Simulation summary

[r²SCAN] cubic PdSe2, -1.5% biaxial strain in the (111) plane: density of states N(E) averaged over approximately E_F ± 0.4 eV = 0.544 states/eV per atom
[PBEsol] orthorhombic Hf3Ta5N8 in Pmm2, No. 25: density of states N(E) averaged over approximately E_F ± 0.4 eV = 0.279 states/eV per atom
[PBE] rhombohedral RuCoNi2Si8 in R-3m, No. 166: density of states N(E) averaged over approximately E_F ± 0.4 eV = 0.283 states/eV per atom
[PBE] orthorhombic MnCu7Bi4 in Amm2, No. 38: density of states N(E) averaged over approximately E_F ± 0.4 eV = 0.423 states/eV per atom, near-E_F spin polarization = -15.26 %, maximum atom-resolved spin moment = 3.404 Bohr magnetons
[PBE] trigonal PbSi7C4Ge4 in P3m1, No. 156: density of states N(E) averaged over approximately E_F ± 0.4 eV = 0.246 states/eV per atom
[r²SCAN] Cu6SbAsSe8 in Amm2: density of states N(E) averaged over approximately E_F ± 0.4 eV = 0.336 states/eV per atom
[rSCAN] trigonal Ti3Nb3Al2C4 in P-3m1, No. 164: density of states N(E) averaged over approximately E_F ± 0.4 eV = 0.303 states/eV per atom
[PW91] monoclinic Al8C3Ge3 in C2/m, No. 12, on the lattice of Al8C3Si3: density of states N(E) averaged over approximately E_F ± 0.4 eV = 0.221 states/eV per atom
[PBEsol] W3HfSe6Te2 in P-6m2: density of states N(E) averaged over approximately E_F ± 0.4 eV = 0.187 states/eV per atom
[LDA] trigonal TiNbS3Se in P3m1, No. 156: density of states N(E) averaged over approximately E_F ± 0.4 eV = 0.589 states/eV per atom
[PBE] tetragonal IrCo4Si10 in I4/mmm, No. 139: density of states N(E) averaged over approximately E_F ± 0.4 eV = 0.360 states/eV per atom
[PBEsol] hexagonal Ti5Si3C in P63/mcm, No. 193, +1% biaxial strain in the (0001) plane: density of states N(E) averaged over approximately E_F ± 0.4 eV = 0.576 states/eV per atom, strain energy E_s = 3.098 meV/atom, mean in-plane stress σ_∥ (positive = tensile) = 3.842 GPa
[PBE] trigonal WMoN2 in P3m1, No. 156, P3m1 order with 6% unlike pairs: density of states N(E) averaged over approximately E_F ± 0.4 eV = 0.385 states/eV per atom, E_rel (reference: P3m1 ordering, 12% unlike pairs) = 3.221 meV/atom
[r²SCAN] orthorhombic Sn2SiGeTe8 in Pmmm, No. 47: density of states N(E) averaged over approximately E_F ± 0.4 eV = 0.700 states/eV per atom
[PBEsol] monoclinic Al8O8TeSe3 in C2/m, No. 12 (remark: doubtful): density of states N(E) averaged over approximately E_F ± 0.4 eV = 0.060 states/eV per atom
[PBEsol] K2W3O9 in P-3m1: density of states N(E) averaged over approximately E_F ± 0.4 eV = 0.165 states/eV per atom